At the HSE level, Na4UO5 (I4/m) shows a calculated band gap of 4.09 eV.
According to r2SCAN+rVV10, RhOCl (Pmmn, orthorhombic) has a calculated band gap of 0.37 eV.
At the GGA-PBE level, Li2YAl (Cmcm) shows a net moment of 0.00 μB/atom.
At the r2SCANh level, AgCuS₄ (P2/m, monoclinic) shows a volume of 18.1 Å³/atom.
According to r²SCAN, BAsO₃ (Cc, monoclinic) has a bulk modulus of 21 GPa.
At the r²SCAN level, Sc₂Ni₃BeSi₄ (Ibam, orthorhombic) (spin-paired calculation) shows a volume of 13.4 Å³/atom.
At the r2SCAN+rVV10 level, CoO₂ (P3̄1m, trigonal) shows an energy of formation of -1.12 eV/atom.
At the HSE level, La₃Au₃Bi₄ (I4̄3d, cubic) shows a calculated least direct gap of 0.80 eV, a density of 11.03 g/cm³ and an energy above competing phases of -77 meV/atom.
According to r²SCAN, CdGeO₃ (I4̄, tetragonal) has an energy of formation of -1.55 eV/atom.
Experimentally, BaTe (Fm-3m) has a cohesive energy of 707 kJ/mol (heats of formation). Experimentally, BaTe (phase not stated) has a density of 5.13 g/cm³ (cubic). According to r²SCAN, BaTe (F-43m) has a density of 3.67 g/cm³ and a cohesive energy of 3.95 eV/atom.
At the r²SCAN level, CsAgCl₃ (I4/mmm, tetragonal) shows a density of 4.14 g/cm³, an energy above competing phases of -37 meV/atom, a cohesive energy of 2.83 eV/atom and a states at Fermi level of 0.17 per eV per atom.
At the r²SCAN level, ScFeH4 (Cmcm) shows a net moment of 0.17 μB/atom.
At the vdW-DF-cx level, TbLuCl₆ (P6̄, hexagonal) shows a volume of 22.8 Å³/atom.
At the r²SCAN level, Ti2CoCu3In2 (Pn-3m) shows a net moment of 0.00 μB/atom.
According to r2SCAN+U, Fe3RuV2O12 (Cc) has a calculated band gap of 0.81 eV.
According to HSE06+D3, PdPtBr₄ (R3m, rhombohedral) has an energy of formation of -0.33 eV/atom.